Within hybrid DFT (HSE06), the (101) MgHf2Ir3 surface (P4/mmm) (6.0 Å film) is found to have a calculated electronic band gap of 0.00 eV.